DFT results

crystal & case & functional & remark & binding energy (positive if bound) relative to 2 separate atoms of interstitial H 4.7 Å into the monoclinic HfO2 (Fermi level at mid-gap of monoclinic HfO2) [eV] & binding energy (positive if bound) relative to 2 separate atoms of interstitial H 4.7 Å into the monoclinic HfO2 (Fermi level at the CBM of monoclinic HfO2) [eV] \\
\hline
O vacancy with 2 added H atoms near the monoclinic HfO2(001)/amorphous SiO2 interface & distance to interface 1 = 0.7 Å, in m-HfO2 & DFT-HSE06 & one site in one model; not checked against measurements & 0.76 & 1.14 \\